Computed values

rSCAN predicts that a neutral Pb interstitial in PbSn4Te5 (C2/m) (30-atom cell, from the pure elements) (remark: doubtful: it includes the strain energy of another functional's geometry) has a formation energy E_f of 1.93 eV.